- LaZn4Ga3 in P4/mmm: r2SCAN+rVV10 magnetization M 0.0 μB/atom
- tetragonal Sc₂OsAl in P4/mmm: DFT (r2SCAN) magnetization M 0.0 μB/atom
- triclinic Mn₇Sb₁₀O₁₈Cl₈ in P-1: r2SCAN+U+rVV10 magnetization M 0.0 μB/atom
- monoclinic C₆O₂N₄F₆ in P2₁/c: r2SCAN+rVV10 magnetization M 0.0 μB/atom
- rhombohedral ScAl(BO₃)₂ in R-3: hybrid DFT (HSE06) magnetization M 0.0 μB/atom
- tetragonal NbZn₂Al in P4/mmm: DFT (r2SCAN) magnetization M 0.0 μB/atom
- orthorhombic Hf₃Ga₂Sb in Cmcm: DFT (r2SCAN) magnetization M 0.0 μB/atom
- triclinic NaLi₁₆Tl₁₅Zn₁₆S₃₂ in P1: r2SCANh magnetization M 0.0 μB/atom
- Sr2SeBr2 in P-3m1: HSE06+D3 magnetization M 0.0 μB/atom
- Mg8Cd15BeSe16S8 in P1: HSEsol magnetization M 0.0 μB/atom
- rutile tin dioxide in P4₂/mnm: r2SCAN+rVV10 magnetization M 0.0 μB/atom
- Ba2Ti11O24 in P1: DFT (r2SCAN) magnetization M 0.0 μB/atom
- monoclinic erbium niobate (ErNbO₄) in C2/c: DFT (r2SCAN) (remark: 4f moments left out) magnetization M 0.0 μB/atom
- hexagonal Ti₄PbC₃ in P6₃/mmc: r2SCAN+rVV10 magnetization M 0.0 μB/atom
- tetragonal TbPd₅Al₂ in I4/mmm: DFT (r2SCAN) (remark: 4f moments left out) magnetization M 0.0 μB/atom
- NaTa3O8 in P21/m: DFT (r2SCAN) magnetization M 0.0 μB/atom
- HoZrPt6 in Fm-3m: DFT (r2SCAN) (remark: 4f moments left out) magnetization M 0.0 μB/atom
- Ra4SrAu2O8 in I4/mmm: DFT (r2SCAN) magnetization M 0.0 μB/atom
- Na6U2Mo4O21 in P-1: DFT (r2SCAN) magnetization M 0.0 μB/atom
- hexagonal Pt₂Si₂Sb in P6₃/mmc: DFT (r2SCAN) magnetization M 0.0 μB/atom
- tetragonal TaWN in P4/nmm: DFT (r2SCAN) magnetization M 0.0 μB/atom
- cubic Nb₆RhPd in Pm-3: DFT (r2SCAN) magnetization M 0.0 μB/atom
- rhombohedral Fe₂Ir₃ in R-3m: DFT (r2SCAN) magnetization M 0.0 μB/atom
- tetragonal AgZn₂InS₄ in I-42m: r2SCAN+rVV10 magnetization M 0.0 μB/atom
- orthorhombic K₃InSb₂ in Ibam: r2SCAN+rVV10 magnetization M 0.0 μB/atom
- CsCl-type PdAl: DFT-PBEsol magnetization M 0.0 μB/atom
- tetragonal AgCu₂SbSe₄ in I-4: r2SCAN+rVV10 magnetization M 0.0 μB/atom
- tetragonal ZrMoN in P4/nmm: DFT (LDA) magnetization M 0.0 μB/atom
- Cs2ZnSe2 in Ibam: r2SCAN+rVV10 magnetization M 0.0 μB/atom
- cubic ordered W₀.₂₅Mo₀.₇₅ in Fm-3m: DFT (LDA) magnetization M 0.0 μB/atom
- monoclinic Ac₃SnSe₂ in C2/c: r2SCAN+rVV10 magnetization M 0.0 μB/atom
- Th8MgC5 in C2/m: DFT (r2SCAN) magnetization M 0.0 μB/atom